Computed values

r²SCAN+D3 run on Hf2Au [I4/mmm] finished: formation energy = -0.46 eV per atom